First-principles data

[r²SCAN+rVV10] CH3F on O-precovered Ru(0001) (quarter monolayer, hcp hollows, 2×2 periodicity), adsorbed without dissociation, 0.99/nm²: min. d(F–Ru), adsorbate F to surface Ru = 2.33 Å, largest Δr(C–F) upon adsorption = 0.038 Å, largest Δr(C–H) upon adsorption = -0.004 Å